monoclinic Cu2SiTe3 (#9)
functional: DFT-r2SCAN
computed E_g: 0.41 eV

trigonal BaGaSn (#156)
functional: r2SCAN+rVV10
computed E_g: 0.00 eV

trigonal Mg4ZnO4(OH)2 (#164)
functional: r2SCAN+rVV10
computed E_g: 4.06 eV

La3SnSe3 (R3c)
functional: DFT-HSE06
computed E_g: 0.00 eV

UHfTc2 (Fm-3m)
functional: DFT-PBE
computed E_g: 0.00 eV

rhombohedral CsBiF6 (#148)
functional: DFT-HSE06
computed E_g: 5.69 eV

Cs2TiS3 (Cmcm), start: r²SCAN
functional: GW (G0W0 from r2SCAN)
computed E_g: 2.71 eV

tetragonal LaPtBe (#109)
functional: DFT-r2SCAN
computed E_g: 0.00 eV